Computed values

According to ωB97X-D3(BJ), gaseous TiCl2(NH3) (name: amminedichlorotitanium) has a shortest Ti–Cl bond length (central atom to ligand) of 2.282 angstrom, a longest Ti(center)–Cl(ligand) distance of 2.293 angstrom, a Ti-N internuclear distance of 2.213 angstrom, a θ_Cl-Ti-Cl of 156 degrees, a smallest Cl–Ti–N bond angle of 96 degrees and a largest Cl–Ti–N bond angle of 108 degrees.
At the ωB97X-D3(BJ) level, gaseous TiCl4(NMe3)⁺ (doublet, in loosely held pieces, cation of: tetrachloro(trimethylamine)titanium) shows a minimum internuclear distance r$_{min}$(Ti–Cl) of 2.127 angstrom and a Ti-N internuclear distance of 4.055 angstrom.
At the ωB97X-D3(BJ) level, gaseous TiCl2(NMe2)2 (name: dichlorobis(dimethylamido)titanium) shows a shortest Ti–Cl bond length (central atom to ligand) of 2.230 angstrom, a longest Ti(center)–Cl(ligand) distance of 2.242 angstrom, a Ti(center)–N(ligand) distance of 1.837 angstrom, a θ_Cl-Ti-Cl of 113 degrees, a smallest Cl–Ti–N bond angle of 108 degrees and a largest Cl–Ti–N bond angle of 111 degrees.
According to PBE0-D3(BJ), gaseous TiCl4(OH2) has a min. d(Ti-Cl) (central atom–ligand) of 2.179 angstrom, a longest Ti–Cl distance from central atom to ligand of 2.218 angstrom, a Ti-O bond length (central atom to ligand) of 2.288 angstrom, an intrinsic atomic orbital charge on the central Ti of 1.22 e and a net Bader charge on the Ti center of 2.12 e.